acac dissociation from adsorbed Al(acac)(CH3) to Al(CH3)* + acac* on Mo(111), acac: acetylacetonate by rev-vdW-DF2 => d(Al–O) at the transition state for the bond being cleaved 3.17 Å, magnitude of the imaginary frequency at the transition state in the rigid-slab approximation 45 cm⁻¹, net atomic Bader charges summed over the adsorbate in the transition state -1.21 e, change in forward activation energy on including zero-point energy -0.06 eV